1. Mn2Co4AlSi [C2/m]: PBEsol+DMFT largest lasting moment of a d shell in the paramagnet 3.251 μB, largest instantaneous moment of a d shell 3.464 μB
2. Zr2C (dizirconium carbide) [P-3m1, No. 164]: DFT-r2SCAN lattice constant a 3.331 Å, lattice constant c 5.453 Å
3. RbTlS [C2/m, No. 12], (110) face, 16.8 Å thick layer: DFT (LDA) electron affinity 2.29 eV
4. BiBO3 (bismuth orthoborate) [P21/c, No. 14], substitutional As impurity at the Bi site, 1 out of 8: MACE-MPA-0 (machine-learned potential) substitution energy 0.98 eV
5. Sc2Zr3Ti3P4 [Pmm2, No. 25]: DFT-r2SCAN lattice constant a 3.756 Å, lattice constant b 3.763 Å, lattice constant c 14.52 Å, density 5.106 g/cm³, mean distance to the nearest neighbour 2.667 Å, mean distance from Zr to its 5 nearest neighbours 2.694 Å
6. MgLa2P2 [P4/mbm, No. 127], (100) face, 11.5 Å thick layer: r2SCAN+SOC density of states within about 0.2 eV of the Fermi level 0.354 states/eV per atom
7. MgPbSSe [P2/m, No. 10], neutral Pb-on-S antisite, pure-element reservoirs, 32-atom supercell: DFT-PBEsol formation energy 3.66 eV
8. BaCa2Mg2In2 [R-3m, No. 166], (11-20) face, 12.7 Å thick layer: DFT-r2SCAN mean distance to the nearest neighbour 3.126 Å, distance between the film's outermost nuclei 10.68 Å, shortest distance between two atoms 2.849 Å